{"formula": "Pd2ZnAl2", "sg": "P-3m1", "xc": "DFT (r2SCAN)", "G-modulus [GPa]": 53, "elastic modulus [GPa]": 140}